Calculated properties

Calculations on Ca12Sn2SiGeO4 (Pmm2) with PBEsol yield an enthalpy of mixing ΔH_mix from the Pmma end members Ca6SnGeO2 and Ca6SnSiO2 of -0.001 meV per atom.